Computed values

TASK run on orthorhombic strontium yttrium oxide (Cmcm) (remark: doubtful) finished: harmonic average of the effective mass of holes over crystal directions = 1.656 m₀
BEEF-vdW run on tetragonal Fe2 Pd1 Pt1 Sb4 Ti4 (I-4) (remark: doubtful) finished: harmonic average of the effective mass of holes over crystal directions = 0.726 m₀
GGA-PBEsol run on orthorhombic Pb2 Sr1 Te3 (Immm) finished: harmonic average of the effective mass of holes over crystal directions = 0.171 m₀, Hill-averaged shear modulus GH = 22.39 GPa, isotropic Young's modulus in the Voigt–Reuss–Hill (VRH) scheme = 56.92 GPa, polycrystalline Poisson's ratio ν (Hill average) = 0.271, longitudinal wave velocity of the polycrystalline aggregate = 3.169 km s⁻¹, transverse wave speed cT in a polycrystalline solid = 1.776 km s⁻¹
r²SCAN run on monoclinic Ba2 Cu2 Sc2 Se3 Te3 (Cm) finished: harmonic average of the effective mass of holes over crystal directions = 0.368 m₀, enthalpy of mixing ΔH_mix from the Cmcm end members BaScCuTe3 and BaScCuSe3 = 24.89 meV atom⁻¹